Crystal & Symmetry & Case & Method & Remark & Electron affinity [eV] \\
\hline
(001) CsCu$_{5}$Se$_{3}$ surface & Pmma & terminated by Cs over 2 Se, from the bulk band edges & HSE & - & 1.63 \\
KNdW2O8 & C2/m & (010) surface, ending in Nd over 2 O and W, from the bulk band edges & r²SCAN & 4f levels left out & 1.28 \\
(311) thiospinel CoRh$_{2}$S$_{4}$ surface & Fd$\bar{3}$m & terminated by 3 S over S, from the bulk band edges & r²SCAN & - & 5.11 \\
(01$\bar{1}$2) Ba$_{4}$Nb$_{2}$O$_{9}$ surface & P$\bar{3}$m1 & terminated by half a layer of O over Nb, from the bulk band edges & r²SCAN & - & 1.53 \\
(101) Cd$_{2}$SnAs$_{4}$ surface & Pnma & terminated by Cd$_{2}$As over As, from the bulk band edges & r2SCAN+rVV10 & - & 4.12 \\
RbSbF6 & R-3 & (11-20) surface, ending in F over F and F, from the bulk band edges & r²SCAN & - & 4.07 \\
Au3F8 & P21/c & (100) surface, ending in F over F, F and Au, from the bulk band edges & r2SCAN+rVV10 & - & 7.10 \\
(10$\bar{1}$) In$_{4}$(P$_{2}$S$_{6}$)$_{3}$ surface & P2$_{1}$/c & terminated by S (out of In$_{2}$P$_{2}$S$_{6}$) over PS$_{3}$ (out of InP$_{2}$S$_{6}$), InPS$_{3}$ (out of InP$_{2}$S$_{6}$), In$_{2}$P$_{2}$S$_{5}$ (out of In$_{2}$P$_{2}$S$_{6}$) and InP$_{2}$S$_{6}$, from the bulk band edges & HSE & - & 4.50 \\
(001) FePSe surface & P2$_{1}$/c & terminated by P over Se, from the bulk band edges & HSE & - & 4.98 \\
(001) ZnGa$_{2}$TeS$_{3}$ surface & P1 & terminated by half a layer of Ga over Te, from the bulk band edges & r²SCAN & - & 3.26 \\
(110) Ba$_{2}$CoRuO$_{6}$ surface & C2/m & terminated by half a layer of Co over Ba, from the bulk band edges & HSE & - & 2.65 \\
SrAgBiSe3 & P21/m & (100) surface, ending in Ag over Se, from the bulk band edges & HSE & - & 3.84 \\
(10$\bar{1}$4) MgPdO$_{3}$ surface & R3c & terminated by O over O and Pd, from the bulk band edges & r²SCAN & - & 7.15 \\
KAlTe2 & I4/mcm & (100) surface, ending in Te over KAl, from the bulk band edges & r2SCAN+rVV10 & - & 3.55 \\
CaZn2As2 & P-3m1 & (10-12) surface, ending in As over Zn, from the bulk band edges & HSE & - & 3.34 \\
(001) CaCO$_{3}$ surface & P$\bar{1}$ & terminated by O over CaC, from the bulk band edges & HSE & - & 0.97 \\
(111) Na$_{5}$VO$_{5}$ surface & Pbcm & terminated by half a layer of Na$_{4}$O$_{2}$ over 2 Na, from the bulk band edges & HSE & - & 0.55 \\
(110) stannite Cu$_{2}$CdSnS$_{4}$ surface & - & terminated by CdSnS$_{2}$ over Cu$_{2}$S$_{2}$, from the bulk band edges & HSE & - & 4.46 \\
(001) scheelite-type SrZnF$_{4}$ surface & - & terminated by 2 F over SrZn, from the bulk band edges & HSE & - & 2.31 \\
(010) CaWON$_{2}$ surface & Pmc2$_{1}$ & terminated by O over Ca, from the bulk band edges & HSE & - & 3.12 \\
(100) orthorhombic LaScO$_{3}$ surface & Pnma & terminated by 2 O over LaO, from the bulk band edges & r²SCAN & - & 1.70 \\
Zn4Te3Se & P-43m & (110) surface, ending in Zn2Te2 over Zn2TeSe, from the bulk band edges & HSE & - & 3.68 \\
(001) SrAu$_{2}$P$_{4}$ surface & Fddd & terminated by half a layer of Sr over AuP$_{2}$, from the bulk band edges & HSE & - & 2.47 \\
(011) PBr$_{7}$ surface & Pnma & terminated by Br over 2 Br, from the bulk band edges & HSE & - & 4.88 \\